Simulation summary

Task: estimate the r2SCAN result for Zr3PdAu5Al3 [Imm2].
Answer: energy of formation -0.6 eV per atom

Task: estimate the PET-OMAD-S+D3(BJ) (machine-learned potential) result for MgZnS2 [R3m].
Answer: energy of formation -1.2 eV per atom